{"formula": "Cs₂NaCoC₆N₆", "sg": "No. 225", "case": "+3.6% biaxial strain in the (001) plane, other dimensions held", "xc": "HLE17", "calculated band-gap energy [eV]": 4.38}
{"formula": "K-Ga compound KGa₆", "sg": "No. 221", "xc": "LAK", "calculated band-gap energy [eV]": 0.00}
{"formula": "CaO (calcium oxide)", "sg": "No. 221", "experiment": "CaO (NaCl type, Fm-3m): band gap = 7.0 eV (approximate value)", "xc": "HSE06", "calculated band-gap energy [eV]": 4.48}
{"formula": "RuAgF₆ (ruthenium silver fluoride)", "sg": "No. 148", "case": "+1.2% uniaxial strain along [0001]", "xc": "HSE06", "remark": "doubtful: the cell may not be fully relaxed", "mean ε_trans [%]": -0.430}
{"formula": "MgMn₂SSe₂", "sg": "No. 44", "case": "on the lattice of MgZn2SSe2", "xc": "LDA", "electronic density of states near the Fermi level (within about 0.2 eV) [states/eV per atom]": 0.287, "spin polarisation of the electronic states near the Fermi level [%]": -22.25, "max. atomic spin moment ms [μB]": 4.133}
{"formula": "MoTa₂Se₄ (molybdenum tantalum selenide)", "sg": "No. 12", "xc": "PET-OMat-S (machine-learned potential)", "volume [Å³/atom]": 19.5}
{"formula": "Sn₂Ge₅Te₇", "sg": "No. 166", "case": "-2% uniaxial strain along [0001]", "xc": "r2SCAN", "a-axis lattice constant [angstrom]": 4.323, "c-axis length [angstrom]": 72.48, "density ρ [g cm⁻³]": 6.345, "⟨dNN⟩ [angstrom]": 3.015, "minimum first-shell coordination distance d_min of Ge [angstrom]": 2.991, "maximum distance from Ge to its first-shell neighbors [angstrom]": 3.000}
{"formula": "MnMoO4", "sg": "C2/c", "xc": "HSE06", "remark": "not the ground state", "electron effective mass [m_0]": 1.70}
{"formula": "PbHgSe₂ (lead mercury selenide)", "sg": "No. 156", "xc": "PBEsol", "enthalpy of formation [eV per atom]": -0.32}
{"formula": "Ni-In-Bi compound Ni₂In₃Bi", "sg": "No. 42", "xc": "HSE06", "bulk modulus B [GPa]": 85}
{"formula": "Mn-Au-Ag compound MnAu₂Ag₆", "sg": "No. 2", "xc": "MACE-MPA-0 (machine-learned potential)", "enthalpy of formation [eV per atom]": -0.01}
{"formula": "MgCd2Hg2Te5", "sg": "Cm", "xc": "PBE0", "calculated band-gap energy [eV]": 1.62}
{"formula": "Zr-Zn-Pb-Al compound ZrZnPbAl", "sg": "No. 47", "xc": "MS-B86bl", "electronic density of states near the Fermi level (within about 0.2 eV) [states/eV per atom]": 0.445}
{"formula": "BaTiO3", "sg": "Amm2", "case": "+3.6% shear strain between [001] and [010]", "experiment": "unstrained BaTiO3 (P4mm): band gap = 3.15 eV", "xc": "HISS+SOC", "calculated band-gap energy [eV]": 4.39}
{"formula": "AsS₂", "sg": "No. 12", "xc": "r2SCAN+D3(BJ)", "calculated minimum vertical band gap [eV]": 1.594}
{"formula": "Sr₂NiO₃Cl", "sg": "No. 129", "xc": "PBEsol", "volume [Å³/atom]": 14.9}
{"formula": "Ba4AsBr5", "sg": "Immm", "xc": "DD-r2SCANH", "calculated band-gap energy [eV]": 2.98}
{"formula": "Ru-Rh-Ni-Al compound Ru₂RhNiAl₄", "sg": "No. 99", "xc": "r2SCAN", "bulk modulus B [GPa]": 205}
{"formula": "layered perovskite Ca₂Nb₂O₇", "sg": "No. 4", "experiment": "Ca2Nb2O7 (phase not stated): band gap = 4.3 eV (powder)", "xc": "HLE17", "calculated band-gap energy [eV]": 3.27}
{"formula": "ordered In₀.₅Al₀.₅Te", "sg": "No. 122", "xc": "PBEsol", "calculated band-gap energy [eV]": 1.04}
{"formula": "TaTiSi₂ (tantalum titanium silicide)", "sg": "No. 166", "xc": "PET-MAD-S 1.6 (machine-learned potential)", "arithmetic mean of the Voigt and Reuss shear moduli [GPa]": 54.53, "E_VRH [GPa]": 144.7, "elastic tensor component C11 [GPa]": 215.3, "elastic tensor component C12 [GPa]": 79.33, "elastic tensor component C13 [GPa]": 124.3, "elastic tensor component C33 [GPa]": 167.0}
{"formula": "NbIr3", "sg": "Pm-3m", "xc": "PET-OMat-S (machine-learned potential)", "longitudinal sound velocity vl (polycrystalline) [km s⁻¹]": 5.452, "S-wave velocity of the polycrystalline material [km s⁻¹]": 3.228, "θD from the mean sound velocity [K]": 430.1}
{"formula": "Ta-W-Ir-Rh compound TaWIrRh₅", "sg": "No. 38", "xc": "PBEsol", "enthalpy of formation [eV per atom]": -0.48}
{"formula": "CaGaAsO", "sg": "No. 186", "case": "+1.5% shear strain between [0001] and [1-100]", "xc": "PBEsol", "remark": "doubtful", "electron effective mass [m_0]": 0.13}